| compound | symmetry | case | method | remark | result |
|---|---|---|---|---|---|
| La$_{6}$InPb$_{3}$ | Pmm2, No. 25 | - | PET-MAD-S 1.6 (machine-learned potential) | - | cell volume per atom 33.7 Å³ per atom |
| Li$_{2}$TeIBr$_{5}$ | Cm, No. 8 | +2% uniaxial strain along [100], other dimensions held | PET-OMat-S+D3(BJ) (machine-learned potential) | without LO-TO splitting | ω$_{max}$(Γ) 271 cm⁻¹ |
| Ti$_{2}$V$_{2}$GeSi | P4mm, No. 99 | - | LDA | - | formation energy from the elements -0.68 eV per atom |
| BaCd$_{2}$PtSi | I4mm, No. 107 | - | r2SCAN | - | mass density 8.185 g/cm³; nearest-neighbor distance averaged over all atoms 2.736 Å; cell length a 4.622 Å; lattice parameter c 11.12 Å; average of the 4 shortest interatomic distances from the Cd site 2.818 Å |
| InAl$_{3}$AsSb$_{3}$ | Amm2, No. 38 | - | LDA | doubtful: it includes the strain energy of another functional's geometry | formation energy from the elements -0.21 eV per atom |
| In$_{4}$GaNAs$_{4}$ | I$\bar{4}$, No. 82 | - | LAK | - | calculated energy band gap 0.43 eV |
| ordered InAs$_{0.75}$Sb$_{0.25}$ | Pmm2, No. 25 | - | LDA | - | calculated energy band gap 0.00 eV |
| Sc2ZnSnN4 | Pm | - | PBEsol | - | calculated E$_{g}$^dir 0.937 eV |